With DFT-r2SCAN, we obtain for an O atom (bonded to 1 In and 2 Ga; 2.97 Å from the defect) at an O vacancy (charge 0; the missing O was bonded to 1 Ga and 2 Zn; nearest metals Ga at 1.6 Å, Zn at 1.7 Å, Zn at 2.1 Å, Zn at 2.9 Å and Ga at 3.0 Å) in a-InGaZnO4 at a low density of 5.24 g/cm³ (remark: such values missed their lab check; a learned potential made the glass; includes a lasting rearrangement of the glass) a ¹⁷O quadrupolar coupling constant C_Q of 5.84 MHz and an asymmetry parameter η of the electric field gradient tensor of 0.49.
Calculations on an O atom (bonded to 2 In, 1 Ga and 1 Zn at 1.93 to 2.31 Å) in a-InGaZnO (In:Ga:Zn = 2:2:1) (melt-quench model no. 2, without defects) with LAK on r2SCAN geometries (remark: such values missed their lab check; a learned potential made the glass) yield a ¹⁷O quadrupolar coupling constant C_Q of -1.67 MHz.
With LAK on r2SCAN geometries, we obtain for an O atom (bonded to 1 In, 1 Ga and 1 Zn; 2.95 Å from the defect) (the higher in coupling of 2 such) at an O vacancy holding one H (charge +1; as H on metal; the missing O was bonded to 2 In, 1 Ga and 1 Zn; nearest metals Ga at 1.7 Å, In at 2.1 Å, In at 2.6 Å, Zn at 2.6 Å and Ga at 3.7 Å) in a-InGaZnO (In:Ga:Zn = 1:3:2) (remark: such values missed their lab check; a learned potential made the glass) a ¹⁷O quadrupolar coupling constant C_Q of 5.60 MHz.
Calculations on an O atom (bonded to 4 In at 2.10 to 2.16 Å) in indium gallium oxide (amorphous, 1 In per 1 Ga) (melt-quench model no. 1, without defects) with r2SCAN with semicore states (remark: such values missed their lab check; a learned potential made the glass; the sign means little, as η is near 1) yield a ¹⁷O quadrupolar coupling constant C_Q of 1.37 MHz.
With HSE06 on r2SCAN geometries, we obtain for an O atom (bonded to 1 In and 2 Ga at 1.85 to 2.06 Å) in a-InGaZnO (In:Ga:Zn = 3:1:2) (melt-quench model no. 3, without defects) (remark: such values missed their lab check; a learned potential made the glass) a ¹⁷O quadrupolar coupling constant C_Q of 4.85 MHz.
Calculations on an O atom (bonded to 3 Ga; 3.97 Å from the defect) at interstitial H (charge -1; as a hydroxyl; nearest metals Ga at 2.4 Å, Ga at 2.7 Å, Ga at 3.6 Å, Ga at 3.7 Å and Ga at 3.7 Å) in Ga2O3 in the amorphous state with DFT-r2SCAN (remark: such values missed their lab check; a learned potential made the glass; metals trap two of the electrons, and in HSE06 such forms are almost never as stable as charge +1) yield a ¹⁷O quadrupolar coupling constant C_Q of 5.06 MHz and an asymmetry parameter η of the electric field gradient tensor of 0.46.
Calculations on an O atom (neighbours Ga at 1.82 Å (which has 4 O), In at 2.08 Å (5 O), In at 2.23 Å (6 O); 3.39 Å from the defect) at an O vacancy (charge 0; the missing O was bonded to 3 In and 1 Zn; nearest metals Zn at 1.7 Å, In at 1.8 Å, In at 2.2 Å, In at 2.6 Å and Zn at 3.5 Å) in a-InGaZnO (In:Ga:Zn = 2:1:1) with DFT-r2SCAN (remark: such values missed their lab check; a learned potential made the glass) yield a ¹⁷O quadrupolar coupling constant C_Q of 4.06 MHz and an asymmetry parameter η of the electric field gradient tensor of 0.63.
With LAK on r2SCAN geometries, we obtain for an O atom (bonded to 1 In and 3 Zn; 3.01 Å from the defect) at an O vacancy holding two H (charge +2; as one H on metal and a hydroxyl; the missing O was bonded to 2 In and 2 Zn; nearest metals Zn at 1.8 Å, Zn at 2.3 Å, In at 2.5 Å, In at 2.6 Å and Zn at 2.8 Å) in indium zinc oxide (amorphous, 1 In per 3 Zn) (remark: such values missed their lab check; a learned potential made the glass; the sign means little, as η is near 1) a ¹⁷O quadrupolar coupling constant C_Q of -1.98 MHz.